r²SCAN predicts that Ba4LaAu7F32 (P1) has a density of 5.98 g/cm³, an energy above competing phases of 35 meV/atom and a cohesive energy of 3.82 eV/atom.

r²SCAN gives NaBiS2 (R-3m) a density of 5.14 g/cm³, an energy above competing phases of -95 meV/atom and a cohesive energy of 3.20 eV/atom.